First-principles data

compound	space group	theory	computed band gap [eV]
Li2Y2Ge3	Cmcm	r²SCAN	0.00